First-principles data

r2SCAN run on Er2Si2O7 (C2/m), at 300 K finished: cubic-to-harmonic force ratio in percent at classical thermal displacements = 13, % of heat-carrying phonon scattering from 4ph processes = 12, wave-like tunneling share of κL in percent = 3
r²SCAN+rVV10 run on AlPS4 (aluminium thiophosphate) (I222, orthorhombic), at 300 K finished: lattice thermal conductivity (kL) = 6.9 W m⁻¹ K⁻¹, κL (isotopically pure) = 7.0 W m⁻¹ K⁻¹, lattice thermal conductivity at a grain size of 100 nm = 5.3 W m⁻¹ K⁻¹, lattice thermal diffusivity αL = 5.0 mm²/s, isochoric heat capacity per unit volume = 1.39 MJ/(m³ K), anharmonic phonon line width in % of frequency (heat-capacity-weighted average) = 2.2
r²SCAN with spin–orbit coupling run on AlBa3P3 (Cmce, orthorhombic) (remark: The undoped crystal's own electrons and holes change the coefficient by 10 μV/K or more up to 10¹⁸ per cm³ at 900 K, and the second set's often at heavier doping and lower temperature too. Those values hang on the gap, and on giving electrons and holes the same relaxation time. r2SCAN usually makes a gap too narrow. HSE06 gives these bands a gap of 1.31 eV) finished: σ/τ at zero doping and T = 600 K = 0.00066 ×10¹⁸ per Ω m s, σ/τ at zero doping and T = 900 K = 0.024 ×10¹⁸ per Ω m s
HSE06 with spin–orbit coupling run on AsInTe3 (P21/m, monoclinic) finished: carrier concentration n = p in the undoped material at room temperature = 2e+18 cm^-3, carrier concentration n = p in the undoped material at 600 K = 1.4e+19 cm^-3, carrier concentration n = p in the undoped material at 900 K = 4.1e+19 cm^-3
r2SCAN run on GaO6ScTe (P-31c, trigonal) finished: distance between the nearest tellurium and oxygen atoms = 1.92 Å, distance between the nearest gallium and oxygen atoms = 1.98 Å, distance between the nearest scandium and oxygen atoms = 2.15 Å
r2SCAN run on La2Zr2O7 (lanthanum zirconium oxide) (Fd-3m, cubic) finished: average linear thermal expansion coefficient at room temperature = 9.7 ppm/°C, mean coefficient of linear thermal expansion from 300 to 1000 K = 10.8 ppm/°C, fully quasi-harmonic thermal expansion coefficient at room temperature = 10.5 ppm/°C, average Gruneisen parameter at room temperature = 2.08, (∂P/∂T)_V at room temperature = 4.9 MPa/K, ZPE-induced relative change in equilibrium volume = 0.60 % of volume; vs expt.: linear thermal expansion coefficient 9.1 10⁻⁶/K (293 to 1273 K)
HSE06 with spin–orbit coupling run on LiO2Ta (P63/mmc, hexagonal), p-type conduction finished: largest ratio of power factor to scattering time at room temperature = 3.8 ×10¹⁰ W/(m K² s), largest ratio of power factor to scattering time at 600 K = 13 ×10¹⁰ W/(m K² s), largest ratio of power factor to scattering time at 900 K = 29 ×10¹⁰ W/(m K² s)
HSE06 with spin–orbit coupling run on CsHgBr3 (P3121), electrons finished: S at carrier concentration 1e+18 cm⁻³ and T = 600 K = -482 uV/K, S at carrier concentration 1e+19 cm⁻³ and T = 600 K = -286 uV/K, S at carrier concentration 1e+20 cm⁻³ and T = 600 K = -116 uV/K
r²SCAN+rVV10 and r²SCAN run on AsBa2BiMg (Cmc21, orthorhombic) finished: elastic modulus c44 = 13.2 GPa, elastic modulus c55 = 29.1 GPa, elastic modulus c66 = 27.1 GPa
r²SCAN with spin–orbit coupling run on CdGaSbTe (R3m, rhombohedral), conduction electrons (remark: The undoped crystal's own electrons and holes change the coefficient by 10 μV/K or more up to 10¹⁸ per cm³ at 600 K and up to 10¹⁸ at 900 K, and the second set's often at heavier doping and lower temperature too. Those values hang on the gap, and on giving electrons and holes the same relaxation time. r2SCAN usually makes a gap too narrow. HSE06 gives these bands a gap of 0.41 eV) finished: S at carrier concentration 1e+18 cm⁻³ and T = 600 K = -140 uV/K, S at carrier concentration 1e+19 cm⁻³ and T = 600 K = -96 uV/K
r²SCAN+U run on CoO6ScSr3 (R-3c, rhombohedral), at 600 K finished: median group velocity of heat-carrying phonons along the direction of highest thermal conductivity = 3.0 km/s, median phonon lifetime (heat-carrying modes, κ_max direction) = 1.7 ps
r²SCAN+U run on NiSn(BO3)2 (R-3) finished: distance between the nearest boron and oxygen atoms = 1.38 Å, distance between the nearest tin and oxygen atoms = 2.07 Å, distance between the nearest nickel and oxygen atoms = 2.09 Å
PBEsol run on EuS2Tl (R-3m, rhombohedral) finished: resistivity ρa at room temperature = 61 μΩ·cm, c-axis resistivity at room temperature = 2700 μΩ·cm
r²SCAN+rVV10 run on 6R-tantalum(IV) selenide (remark: without LO-TO splitting) finished: highest optical phonon frequency at Γ = 272 cm-1
r²SCAN with spin–orbit coupling run on Ag3Ca2O6Ta (C2/m, monoclinic), conduction electrons finished: S at carrier concentration 1e+18 cm⁻³ and T = 300 K = -442 uV/K, S at carrier concentration 1e+19 cm⁻³ and T = 300 K = -249 uV/K, S at carrier concentration 1e+20 cm⁻³ and T = 300 K = -91 uV/K, S at carrier concentration 1e+21 cm⁻³ and T = 300 K = -24 uV/K
PBEsol run on GaMnNi2 (I4/mmm, tetragonal) finished: ρ(300 K) = 7.4 μΩ·cm; vs expt.: GaMnNi2 (phase not stated): resistivity 70 μΩ cm (single crystal, commercial magnetic shape memory alloy, nominal composition)